Simulation summary

- Al3PSb2 (space group P3m1), uniaxial strain ∥ [0001]: +0.8%: r2SCAN mean transverse strain -0.168 %
- Ga4AlBN6 (space group R3), +1% uniaxial strain along [0001]: r2SCAN mean transverse strain -0.184 %
- HfSn2O6 (space group P-31m), +1.2% uniaxial strain along [0001]: r2SCAN mean transverse strain -0.336 %
- Sc3RuAg2 (space group P4/mmm), uniaxial strain ∥ [001]: -1%: r2SCAN mean transverse strain 0.299 %
- ferroelectric LiNbO3 (space group R3c), +1.2% uniaxial strain along [0001]: r2SCAN mean transverse strain -0.291 %
- Ni2In3 (space group P-3m1), -1.6% uniaxial strain along [11-20]: r2SCAN mean transverse strain 0.493 %
- TaRu3Ge2 (space group P4/mmm), uniaxial strain ∥ [001]: +0.8%: PBEsol mean transverse strain -0.289 %
- kesterite Cu2ZnSnSe4 (space group I-4), -1% uniaxial strain along [001]: r2SCAN mean transverse strain 0.382 %
- SrLa2SnO6 (space group R-3), uniaxial strain ∥ [11-20]: -1.5%: r2SCAN mean transverse strain 0.471 %
- AlP (space group P42/mnm), -3% uniaxial strain along [001]: r2SCAN mean transverse strain 0.933 %
- Ge5Si2C (space group P3m1), uniaxial strain ∥ [11-20]: -1.5%: r2SCAN mean transverse strain 0.315 %
- Mg3AlGaSe6 (space group R3m), uniaxial strain ∥ [1-100]: -1.5%: r2SCAN+D3(BJ) mean transverse strain 0.492 %
- CsK4CuO2Se (space group P4/mmm), uniaxial strain ∥ [001]: +0.75%: r2SCAN mean transverse strain -0.193 %
- Pt3Ag2Cu (space group P-3m1), uniaxial strain ∥ [11-20]: -2%: r2SCAN mean transverse strain 0.628 %
- Fe2CrCSn (space group P4/mmm), uniaxial strain ∥ [001]: +3%: r2SCAN mean transverse strain -0.260 %
- Hf2ZrCN2 (space group P3m1), +3% uniaxial strain along [11-20]: r2SCAN mean transverse strain -0.647 %
- trigonal Se (space group P3121), uniaxial strain ∥ [0001]: +1%: r2SCAN+D3(BJ) mean transverse strain -0.702 %
- FrTl2NbS4 (space group I-42m), uniaxial strain ∥ [110]: -0.8%: r2SCAN mean transverse strain 0.381 %
- MgHg2Zn3Te6 (space group P3m1), uniaxial strain ∥ [0001]: -2.4%: HSE06 mean transverse strain 0.642 %
- Ruddlesden-Popper Ba2SnO4 (space group I4/mmm), +2% uniaxial strain along [110]: r2SCAN mean transverse strain -0.463 %
- wurtzite GaN (space group P63mc), uniaxial strain ∥ [1-100]: +2.4%: r2SCAN mean transverse strain -0.570 %
- CsCu2BiCl6 (space group R-3), uniaxial strain ∥ [0001]: -2%: r2SCAN mean transverse strain 0.838 %
- PdAu2Sn4 (space group R-3m), +1% uniaxial strain along [0001]: r2SCAN mean transverse strain -0.351 %
- Cs3PS3 (space group R3m), +0.75% uniaxial strain along [1-100]: r2SCAN mean transverse strain -0.169 %